formula & system & functional & remark & result \\
\hline
(2×1)-reconstructed Si(100) carrying one H on every dimer atom & etch step (*Si)2(*SiH)SiH + H2O2(g) → (*Si)2SiH(OH) + *SiH(OH) (H2O2 breaking the Si-Si dimer bond), 1.18 nm^2 surface supercell & RPBE//r2SCAN+rVV10 & r2SCAN+rVV10 missed its lab check on barriers; a higher saddle may lie on the way; a lower path may exist; other bonds change too; the etchant has already bound at the start; the saddle covers only part of the step; the saddle may be that of another motion & reverse barrier 5.00 eV \\
hydroxylated (101) surface of α-cristobalite SiO2, 4.9 OH nm⁻², all single silanols & reaction O-SiMe2(NMe2)* + MeOH → O-SiMe2(OMe)* + HNMe2 (co-reactant's ligand exchange; following O-H* + SiMe2(NMe2)2 → O-SiMe2(NMe2)* + HNMe2; the grafted Si is bonded to one O of the surface), periodic surface cell, 1.63 nm² & rev-vdW-DF2//r2SCAN+rVV10 & r2SCAN+rVV10 missed its lab check on barriers; a higher saddle may lie on the way; the by-product is still bonded & reverse barrier (from the adsorbed products) 0.07 eV \\